Simulation summary

Calculations on a neutral H interstitial in Hf3VO8 (space group C2/m) (36-atom cell) with DFT (r2SCAN) yield a total spin moment ms of the cell of 4 μB and a maximum site-projected spin moment of 1.547 μB.
With DFT-PBEsol, we obtain for Cd replacing Ag (Cd_Ag) in RbAgZnSe2 (space group C2/m, #12) (1 out of 6) a substitutional energy of 0.77 eV.
Calculations on a neutral Fe-on-Pd antisite (Fe_Pd) in PdFeCl4 (space group I-4, #82) (relative to the pure elements, supercell of 24 atoms) with DFT (r2SCAN) yield a formation energy of -0.68 eV.
Calculations on Ba2TiRuO6 (space group P4/mmm, #123) with PBEsol+DMFT yield a maximum dynamically screened moment of a d shell in the paramagnetic state of 0.995 μB and a largest instantaneous d-shell magnetic moment of 1.778 μB.
Calculations on the (110) surface of ScNi (space group Pm-3m) (8.8 Å film) with hybrid DFT (HSE06) yield a work function φ of 3.48 eV.
Calculations on the (001) surface of MnNiP (space group P4/nmm) (11.6 Å film) with DFT-PBEsol yield a N(E) within ~0.2 eV of EF of 0.670 states/eV per atom, a spin polarisation in the vicinity of the Fermi level of -16.47 % and a maximum site-projected spin moment of 3.080 μB.
With PET-OMat-S (machine-learned potential), we obtain for ZrRhAs (space group P-62m, #189) a V/N of 16.8 Å3/atom.
With DFT-PBEsol, we obtain for the (10-10) surface plane of CaCdPb (space group P-62m, #189) (20.0 Å thick layer) a N(E) within ~0.2 eV of EF of 0.291 states/eV per atom.